Computed values

With r2SCAN+D3(BJ), we obtain for NaAlSi (space group P4/nmm) (remark: doubtful: it includes the strain energy of another functional's geometry) a formation energy of -0.16 eV/atom.